First-principles data

## adsorbate-free Al(111) surface, ordered monolayer of the thiol C11H24OS (R-SH → RS* + ½ H2, R = 11-hydroxyundecyl), grafting density 3.63 molecules/nm², 1 per simulation cell
optB88-vdW on rev-vdW-DF2 geometries results
remark: not checked against measurements; noisy by about 0.05 eV
φ (uncoated substrate): 4.23 eV